Computed values

According to r2SCAN molecular dynamics, the recoil ejection of MoF from the surface of (100) surface of molybdenum, initially bare, with 2.5 fluorine atoms added per square nanometer (kick along the outward normal to the group MoF as a whole with ligands that it shared with its neighbours, which has 9 Mo-Mo and 1 F-Mo bonds to the surface and whose Mo lies 1.67 Å below the highest atom, 0.79 nm² cell at 0 K) (remark: not checked against measurements) has an estimated final outward KE of escaped MoF following a recoil of 7.908 eV of 0.25 eV and an estimated final outward KE of escaped MoF following a recoil of 10.68 eV of 3.09 eV.